Simulation summary

* Pt<sub>2</sub>P<sub>2</sub>HS<sub>2</sub>Cl (Pc, monoclinic): r2SCAN meta-GGA magnetization M 0.00 Bohr magnetons per atom
* Sn<sub>5</sub>Sb<sub>6</sub> (P4/nmm, tetragonal): r2SCAN meta-GGA magnetization M 0.00 Bohr magnetons per atom
* AgAlTeSe (I212121): r2SCAN+rVV10 magnetization M 0.00 Bohr magnetons per atom
* Zr<sub>4</sub>Ti<sub>4</sub>Re (R3, rhombohedral): r2SCAN meta-GGA magnetization M 0.00 Bohr magnetons per atom
* Zn4OS3 (P-43m): r2SCAN meta-GGA magnetization M 0.00 Bohr magnetons per atom
* Zn<sub>10</sub>Si<sub>9</sub>P<sub>16</sub>Te<sub>4</sub> (I-4, tetragonal): r2SCANh magnetization M 0.00 Bohr magnetons per atom
* BaAlGe (P-6m2, hexagonal): r2SCAN+rVV10 magnetization M 0.00 Bohr magnetons per atom
* Ge<sub>7</sub>AsTe<sub>6</sub> (R-3, rhombohedral): revTPSS magnetization M 0.00 Bohr magnetons per atom
* ZrTiNb<sub>2</sub>O<sub>6</sub>N<sub>2</sub> (P-1, triclinic): r2SCAN meta-GGA magnetization M 0.00 Bohr magnetons per atom
* Os2TiAl (P63/mmc): r2SCAN meta-GGA magnetization M 0.00 Bohr magnetons per atom
* Mg<sub>4</sub>BeSi<sub>10</sub>O<sub>25</sub> (Cmme, orthorhombic): r2SCAN meta-GGA magnetization M 0.00 Bohr magnetons per atom
* CuBeF<sub>4</sub> (P2<sub>1</sub>/c, monoclinic): r2SCAN+U+rVV10 (remark: the magnetic order is undecided) magnetization M 0.00 Bohr magnetons per atom